{"formula": "trigonal PdHfS4", "sg": "No. 164", "xc": "r2SCAN+rVV10", "net magnetization [Bohr magnetons per atom]": 0.00}
{"formula": "hexagonal Nb2Sb3S5", "sg": "No. 187", "xc": "vdW-DF-cx", "net magnetization [Bohr magnetons per atom]": 0.00}
{"formula": "cubic Mg2AgGe", "sg": "No. 225", "xc": "DFT-r2SCAN", "net magnetization [Bohr magnetons per atom]": 0.00}
{"formula": "hexagonal BaAuSb", "sg": "No. 194", "xc": "DFT-r2SCAN", "net magnetization [Bohr magnetons per atom]": 0.00}
{"formula": "monoclinic Hg2SbF6", "sg": "No. 12", "xc": "r2SCAN+D4", "net magnetization [Bohr magnetons per atom]": 0.00}
{"formula": "tetragonal ZnC4O4", "sg": "No. 82", "xc": "DFT-r2SCAN", "net magnetization [Bohr magnetons per atom]": 0.00}
{"formula": "triclinic KBa2In3Br8", "sg": "No. 1", "xc": "r2SCAN+rVV10", "net magnetization [Bohr magnetons per atom]": 0.00}
{"formula": "tetragonal BaCu2O2", "sg": "No. 141", "xc": "r2SCAN+rVV10", "net magnetization [Bohr magnetons per atom]": 0.00}
{"formula": "tetragonal Cs4MoO5", "sg": "No. 79", "xc": "DFT-r2SCAN", "net magnetization [Bohr magnetons per atom]": 0.00}
{"formula": "cubic IrSI", "sg": "No. 216", "xc": "DFT-r2SCAN", "net magnetization [Bohr magnetons per atom]": 0.00}
{"formula": "Li2AuP", "sg": "F-43m", "xc": "DFT-r2SCAN", "net magnetization [Bohr magnetons per atom]": 0.00}
{"formula": "cubic Ti6InSe", "sg": "No. 200", "xc": "DFT-r2SCAN", "net magnetization [Bohr magnetons per atom]": 0.53}
{"formula": "triclinic In4SiF8", "sg": "No. 2", "xc": "DFT-r2SCAN", "net magnetization [Bohr magnetons per atom]": 0.00}
{"formula": "KMg2Au4", "sg": "I4/mmm", "xc": "DFT-PBE", "net magnetization [Bohr magnetons per atom]": 0.00}
{"formula": "tetragonal Sr3O(O2)2", "sg": "No. 139", "xc": "DFT-r2SCAN", "net magnetization [Bohr magnetons per atom]": 0.00}
{"formula": "tetragonal Ac2Hg2InGa5", "sg": "No. 115", "xc": "DFT-PBEsol", "net magnetization [Bohr magnetons per atom]": 0.00}
{"formula": "As4S", "sg": "Pmma", "xc": "r2SCAN+rVV10", "net magnetization [Bohr magnetons per atom]": 0.00}
{"formula": "rhombohedral NaCaPtAl", "sg": "No. 160", "xc": "DFT-r2SCAN", "net magnetization [Bohr magnetons per atom]": 0.00}
{"formula": "trigonal Mg2HgTe3", "sg": "No. 156", "xc": "r2SCAN+rVV10", "net magnetization [Bohr magnetons per atom]": 0.00}
{"formula": "rhombohedral Tl2Se", "sg": "No. 166", "xc": "DFT-r2SCAN", "net magnetization [Bohr magnetons per atom]": 0.00}
{"formula": "monoclinic ZnSeO3", "sg": "No. 14", "xc": "DFT-PBEsol", "net magnetization [Bohr magnetons per atom]": 0.00}
{"formula": "hexagonal PdGaO2", "sg": "No. 194", "xc": "DFT-r2SCAN", "net magnetization [Bohr magnetons per atom]": 0.00}
{"formula": "monoclinic SbPO4", "sg": "No. 8", "xc": "DFT-HSE06", "net magnetization [Bohr magnetons per atom]": 0.00}
{"formula": "rhombohedral SrPd3H2", "sg": "No. 166", "xc": "DFT-r2SCAN", "net magnetization [Bohr magnetons per atom]": 0.00}